Computed values

- SnGe₂O₄ in P4₂/mbc: r²SCAN ionisation energy of a hydrogen-like donor 44.0 meV, effective Bohr radius of a hydrogenic donor 12.7 Å, static relative permittivity εr screening a point charge 12.9
- GaAlSb₂ in Pmn2₁: r2SCAN+rVV10 ionisation energy of a hydrogen-like donor 16.0 meV, effective Bohr radius of a hydrogenic donor 32.2 Å, static relative permittivity εr screening a point charge 13.5
- CaCdGe₂N₄ in I4̄: r²SCAN ionisation energy of a hydrogen-like donor 19.5 meV, effective Bohr radius of a hydrogenic donor 30.1 Å, static relative permittivity εr screening a point charge 12.3
- LiAlC in F4̄3m: r²SCAN ionisation energy of a hydrogen-like donor 29.4 meV, effective Bohr radius of a hydrogenic donor 20.3 Å, static relative permittivity εr screening a point charge 11.9
- Sr₂CdS₃ in P2/m: r2SCAN+rVV10 ionisation energy of a hydrogen-like donor 55.1 meV, effective Bohr radius of a hydrogenic donor 13.0 Å, static relative permittivity εr screening a point charge 10.1
- rutile GeO2 in P42/mnm: r²SCAN ionisation energy of a hydrogen-like donor 26.7 meV, effective Bohr radius of a hydrogenic donor 21.0 Å, static relative permittivity εr screening a point charge 12.8
- Ca12Si3O16(OH)4 in P4/n: GGA-PBEsol ionisation energy of a hydrogen-like donor 36.16 meV, effective Bohr radius of a hydrogenic donor 11.7 Å, static relative permittivity εr screening a point charge 17.1
- SiC in Pbam: r²SCAN ionisation energy of a hydrogen-like donor 53.2 meV, effective Bohr radius of a hydrogenic donor 13.5 Å, static relative permittivity εr screening a point charge 10.0
- chalcopyrite InGaP₂: r²SCAN ionisation energy of a hydrogen-like donor 9.7 meV, effective Bohr radius of a hydrogenic donor 60.6 Å, static relative permittivity εr screening a point charge 12.2
- Ag2HgGeS4 in I-42m: r²SCAN ionisation energy of a hydrogen-like donor 8.6 meV, effective Bohr radius of a hydrogenic donor 60.7 Å, static relative permittivity εr screening a point charge 13.9
- CaLuCuS₃ in Pnma: r²SCAN ionisation energy of a hydrogen-like donor 54.8 meV, effective Bohr radius of a hydrogenic donor 8.5 Å, static relative permittivity εr screening a point charge 15.4